At the DFT-PBE level, CuAu-ordered Ga0.5Al0.5N (+3% uniaxial deformation along [001]) shows an average Poisson strain of -0.974 %.

At the GLLB-SC level, ordered Sc0.75Al0.25N (space group P-43m) (+1.5% uniaxial deformation along [110], cell otherwise fixed) shows a conduction-band effective mass of 0.43 m_0.

At the DFT-PBE level, MnFePtNi9 (space group Amm2) shows a N(E) within ~0.4 eV of EF of 1.139 states/eV per atom, a spin polarisation near the Fermi level of -36.50 % and a maximum atom-resolved spin moment of 3.253 μB.

At the DFT-PBE level, Sc3In2N5 (space group I4/mmm) shows a calculated minimum direct band gap of 0.364 eV.

At the PET-MAD-S 1.6 (machine-learned potential) level, SrBF4I (space group F-43m) shows a volume per atom of 17.5 Å³/atom.

According to DFT-r2SCAN, MgNiZn8O10 (space group Cm) has a maximum atom-resolved spin moment of 1.700 μB.

According to DFT-PBEsol, cubic SrF2 (space group Fm-3m) (under biaxial strain of +1% in the (110) plane) has an energy relative to the unstrained structure of 1.227 meV per atom and an avg. in-plane stress (+ = tension) of 1.206 GPa.

At the DFT-PBEsol level, ordered CeTe0.5S0.5 (space group P4/mmm) (under biaxial strain of +1% in the (100) plane) shows a volume per atom of 26.8 Å³/atom.

In experiments on unstrained Y2O3 (Ia-3), the band gap is 5.6 eV (approximate value). At the DFT-PBE level, Y2O3 (space group R-3c) (-1.5% biaxial strain in the (0001) plane) shows a calculated minimum direct band gap of 4.899 eV.

According to AM05, ordered Hf0.125Ti0.875Si (space group Fmmm) (under biaxial strain of +3% in the (100) plane) has a N(E) within ~0.4 eV of EF of 0.635 states/eV per atom.

According to r²SCAN+D3(BJ), ordered W0.5Mo0.5S0.25Se1.75 (space group P3m1) has an a-axis lattice constant of 3.283 angstrom, a c of 25.92 angstrom, a crystallographic density Dx of 7.856 g cm⁻³ and an average distance from each atom to its closest neighbor of 2.508 angstrom.

According to SevenNet-l3i5 (machine-learned potential), Zr3TiO8 (space group I-42m) (-2% biaxial strain in the (110) plane) has an energy relative to the unstrained structure of 2.768 meV per atom and an avg. in-plane stress (+ = tension) of -2.443 GPa.